First-principles data

[r²SCAN+rVV10] Cl2 V1 in Pmma: formation energy = -1.73 eV/atom [experimental value: Cl2 V1 (CdI2 type, P-3m1): formation enthalpy = -110 kcal/mol (298 K)]
[r2SCAN] Ag2 Ti1 Zr2 in I4/mmm: formation energy = -0.04 eV/atom
[r²SCAN+rVV10] Ac3 Fr2 Po4 Sb1 in R-3m: formation energy = -1.49 eV/atom
[r2SCAN] La4Cu3RhO12 in P-1: formation energy = -2.29 eV/atom
[r2SCAN] As2 Mn2 Na1 in P4mm: formation energy = -0.46 eV/atom
[r²SCAN+U] Bi1 Fe1 Mn1 O6 Sr1 in R3: formation energy = -2.04 eV/atom
[r2SCAN] Ce1 Ru3 Si2 in Cccm: formation energy = -0.71 eV/atom
[r2SCAN] Li1 Mg1 Mn2 Te4 in I-4: formation energy = -0.71 eV/atom
[r²SCANh] Mg1 N2 Si1 in R-3m: formation energy = -1.10 eV/atom
[r2SCAN] LaMgSb in I4/mmm: formation energy = -0.95 eV/atom
[r2SCAN] Ca2 Cr1 O6 Os1 in P2_1/m: formation energy = -2.41 eV/atom
[r2SCAN] Lu1 N2 Np1 in P4/nmm: formation energy = -1.79 eV/atom
[r²SCAN+rVV10] rhombohedral BaTiO3 in R3m: formation energy = -3.49 eV/atom [experimental value: BaTiO3 (P4mm): formation enthalpy = -1659.8 kJ/mol (298 K)]
[PBE] Cl2 Fe4 O7 Rb4 in P-3: formation energy = -1.53 eV/atom
[r2SCAN] Ag1 Mn1 O4 V1 in Pc: formation energy = -1.90 eV/atom
[r2SCAN] Co1 Fe3 Mn2 O8 in P-1: formation energy = -1.75 eV/atom
[r2SCAN] K1 Na1 O2 in I4_122: formation energy = -0.93 eV/atom
[r²SCAN+rVV10] O4 Ti1 V1 in Cmmm: formation energy = -3.00 eV/atom
[PBEsol] Ru2ZrIn in Fm-3m: formation energy = -0.36 eV/atom
[r2SCAN] Ti3Rh3Sb2As in Imm2: formation energy = -0.95 eV/atom
[r2SCAN] NpCo2Ge2 in I4/mmm: formation energy = -0.45 eV/atom
[r²SCAN+rVV10] RhO(OH) in P212121: formation energy = -1.06 eV/atom
[r2SCAN] B3 Ge2 Ta4 in P6_3/mcm: formation energy = 0.10 eV/atom
[r2SCAN] Ca2 Pa1 Si6 in R3m: formation energy = -0.36 eV/atom